Calculated properties

formula; symmetry; case; functional; computed occupied-unoccupied gap [eV]; cell spin magnetic moment [Bohr magnetons]; largest single-site spin moment (m_max) [Bohr magnetons]
Na2ThF6; No. 162; V(Na)^0, 27-atom cell; PBEsol0; 0.000; 1; 0.080